Ca$_{2}$Al$_{3}$Si(21$\bar{3}$1) slab (space group No. 166) by r2SCAN => electron work function 3.17 eV
CaPt$_{4}$Si$_{2}$(211) slab (space group No. 136) by r2SCAN => electron work function 4.37 eV
Y$_{3}$Cu$_{2}$(041) slab (space group No. 65) by r2SCAN => electron work function 3.23 eV
Ti$_{3}$NbAl$_{2}$(11$\bar{2}$0) slab (space group No. 164) by PBEsol => electron work function 4.52 eV